Formula	Theory	Remark	Em of the substitutional Co–Ru vacancy pair along [1-100] [eV]	Em of the substitutional Co–Ru vacancy pair along [11-2-2] [eV]	Migration energy of the Co interstitial or interstitialcy along [1-100] [eV]
Co diffusion along the (11-23)[1-100] symmetric tilt grain boundary in hcp Ru	RPBE	the same calculation in r2SCAN missed its lab check	1.07	1.07	0.54